DFT results

Q: What does r2SCAN give for a (110)-oriented surface of Sr3Ta2O8 [C2/c] (top layer SrO2, then O, from the bulk band edges)?
A: The electron affinity χ is 0.41 eV.

Task: estimate the r2SCAN result for the (101) surface of Zn3SeS2 [Cc] (ending in Zn3SeS2 over Zn3SeS2, from the bulk band edges).
Answer: electron affinity χ 3.80 eV

Task: estimate the HSE06 result for a (010)-oriented surface of InSbS [Cm] (top layer InSbS, then InSbS, from the bulk band edges).
Answer: electron affinity χ 3.94 eV

Q: What does r2SCAN+rVV10 give for a (021)-oriented surface of C2H4LiO5P [P21/c] (top layer H, then half a plane of H, LiO and 2 O, from the bulk band edges)?
A: The electron affinity χ is 1.26 eV.

Q: What does r2SCAN+rVV10 give for a (010)-oriented surface of Rb4P21I [Cmcm] (top layer half a plane of Rb, then P, from the bulk band edges)?
A: The electron affinity χ is 2.91 eV.

Q: What does HSE06 give for the (110) surface of La3InTe6 [Cmc21] (ending in Te over LaTe, from the bulk band edges)?
A: The electron affinity χ is 3.79 eV.

Q: What does HSE06 give for a (130)-oriented surface of BaPdS2 [Cmcm] (top layer S, then BaS, from the bulk band edges)?
A: The electron affinity χ is 3.86 eV.

Q: What does HSE06 give for a (011)-oriented surface of GaTi2V2Se8 [Imm2] (top layer Ga, then Se, from the bulk band edges)?
A: The electron affinity χ is 4.98 eV.